Simulation summary

Task: estimate the DFT (PBEsol) result for Cu$_9$Ni (space group P$\bar{6}$m2).
Answer: near-Fermi-level density of states (DOS, window half-width ≈ 0.2 eV) 0.406 states/eV per atom, largest atomic spin magnetic moment 0.104 μ_B and spin polarization near the Fermi level -6.96 %